Simulation summary

MgCN2 (magnesium cyanamide) (space group R-3m, no. 166) by r2SCAN → density 2.46 g/cm³, decomposition energy (negative if stable) -317 meV per atom, cohesive energy of the solid 5.48 eV/atom
Ti5Sb (space group C2/m) by r2SCAN → density 5.58 g/cm³, decomposition energy (negative if stable) 79 meV per atom, cohesive energy of the solid 4.54 eV/atom, total DOS at the Fermi energy 0.78 per eV per atom